Computed values

r²SCAN+U run on MgVSi2O6 (space group C2/c, No. 15), 600 K finished: cutoff frequency for 50% of the phonon heat transport in 100 nm grains = 117 cm-1, cutoff frequency for 90% of the phonon heat transport in 100 nm grains = 383 cm-1
DFT-r2SCAN run on lithium holmium tetraphosphate (space group C2/c, No. 15), 300 K finished: cutoff frequency for 50% of the phonon heat transport in 100 nm grains = 63 cm-1, cutoff frequency for 90% of the phonon heat transport in 100 nm grains = 343 cm-1
DFT-r2SCAN run on Ba3Sc2O5Se (space group P4/mmm, No. 123), 600 K finished: cutoff frequency for 50% of the phonon heat transport in 100 nm grains = 98 cm-1, cutoff frequency for 90% of the phonon heat transport in 100 nm grains = 370 cm-1
r²SCAN+rVV10 run on BaGeSiS4 (space group P2_1/m, No. 11), 300 K finished: cutoff frequency for 50% of the phonon heat transport in 100 nm grains = 39 cm-1, cutoff frequency for 90% of the phonon heat transport in 100 nm grains = 159 cm-1